Calculated properties

PET-OMAD-S (machine-learned potential) gives tetragonal Zr2TaHfGe2 (space group P4mm) a lowest zone-center optical phonon frequency (negative if imaginary) of 69.03 cm-1.

DFT-r2SCAN predicts that tetragonal NiPtFeTi (space group P4mm) has an electronic DOS in a window of about ±0.2 eV centered on the Fermi energy of 0.753 states/eV per atom, a Fermi velocity averaged over the Fermi surface of 3.309 10⁵ m/s, a spin polarization near the Fermi level of -65.85 % and a highest spin moment of any atom of 2.988 μB.

optB88-vdW predicts that W5MoN6 (space group P3m1) has an electronic DOS in a window of about ±0.4 eV centered on the Fermi energy of 0.694 states/eV per atom.

optB88-vdW predicts that orthorhombic In2Sb2B3N7 (space group Imm2) (remark: doubtful: it includes the strain energy of another functional's geometry) has an enthalpy of formation of 0.02 eV per atom.

DFT-PBEsol predicts that tetragonal CmSi2 (space group I4_1/amd) has a total magnetic moment per atom of 2.09 Bohr magnetons per atom.

DFT-r2SCAN gives MgLa2HfO6 (space group R3) (on the lattice of MgY2HfO6) an E_onset (α = 10 μm⁻¹) of 5.448 eV, an optical reflectivity at a wavelength of 589 nm of 13.24 %, a refractive index at a wavelength of 589 nm of 2.144, an extinction coefficient k at 589 nm of 0.000, a refractive index at a wavelength of 193 nm of 2.473 and an extinction coefficient k at 193 nm of 1.096.

MACE-MPA-0 (machine-learned potential) predicts that tetragonal Sn3Sr4O10 (space group I4/mmm) has a c44 of 67.35 GPa, a Poisson's ratio (Voigt–Reuss–Hill average) of 0.259, a longitudinal wave speed cL in a polycrystal of 6.258 km/s, a transverse acoustic velocity vT in polycrystalline form of 3.571 km/s and a Debye characteristic temperature from elastic data of 485.0 K.

mBEEF predicts that monoclinic CrCu2Se4 (space group C2) has an electronic DOS in a window of about ±0.4 eV centered on the Fermi energy of 0.504 states/eV per atom, a spin polarization near the Fermi level of 49.07 % and a highest spin moment of any atom of 1.401 μB.